optB86b-vdW gives GaCuSr₂ (R3m) a net spin moment of 0.00 μB per atom.
Boltzmann equation in r²SCAN gives ZnAlAsSe (R3m) an orientation-averaged phonon thermal conductivity at 300 K from r²SCAN Boltzmann transport calculations of 18.25 W m⁻¹ K⁻¹, a lowest directional κ_L at 300 K (r2SCAN, phonon BTE) of 16.26 W m⁻¹ K⁻¹, a κ_ph anisotropy ratio (max/min, 300 K, r2SCAN-BTE) of 1.18, a r2SCAN Boltzmann-equation mean phonon linewidth relative to frequency at 300 K of 0.68 % and a wave-like tunneling fraction of the lattice thermal conductivity at 300 K from the Boltzmann transport equation with r2SCAN of 0.30 %.
r²SCAN+rVV10 predicts that the (111) surface of half-Heusler LiZnAs (F-43m) (remark: may be polar) has a surface energy per unit area of 0.78 J/m^2.
GGA-PBEsol predicts that Hf₂CSb (P6₃/mmc) has a net spin moment of 0.00 μB per atom.
strained cells' stresses (r²SCAN) gives Y3GaO6 (Cmc21) a longitudinal elastic stiffness given to AMSET of 241 GPa.
r²SCANh predicts that TaAlO₄ (Pbcn) (remark: without LO-TO splitting) has an ω_max(Γ) of 883 cm⁻¹.
r²SCAN gives Fe4CoAl (P4/mmm) a calculated VBM–CBM gap of 0.00 eV.
r²SCAN predicts that the ZnCu₂SiTeSe₃ (221) surface (Cm) has a surface energy per unit area of 0.42 J/m^2.
r²SCAN gives Rh₂Tb₅Te₂ (Cmce) (ISPIN = 1) a crystal density of 8.84 g/cm3 and a DOS at the Fermi level of 0.847 per eV per atom.
r²SCAN+rVV10 predicts that the cubic Ti₂C (100) surface has a surface energy per unit area of 2.29 J/m^2.
rev-vdW-DF2 predicts that AlYCO (P6₃mc) has a net spin moment of 0.00 μB per atom.
Boltzmann equation in r²SCAN predicts that InLa₃O₆ (Cmc2₁) has a wave-like tunneling fraction of the lattice thermal conductivity at 300 K from the Boltzmann transport equation with r2SCAN of 12.19 %, a κ_ph anisotropy ratio (max/min, 300 K, r2SCAN-BTE) of 1.47, a lowest directional κ_L at 300 K (r2SCAN, phonon BTE) of 2.63 W m⁻¹ K⁻¹, a r2SCAN Boltzmann-equation mean phonon linewidth relative to frequency at 300 K of 2.72 % and an orientation-averaged phonon thermal conductivity at 300 K from r²SCAN Boltzmann transport calculations of 3.16 W m⁻¹ K⁻¹.